DFT-PBEsol predicts that tetragonal O5Sc2Sr2 (P4/mmm) has a me* of 0.74 m_e. DFT (r2SCAN) gives orthorhombic Ca2Ga2O5 (Ima2) a me* of 0.33 m_e.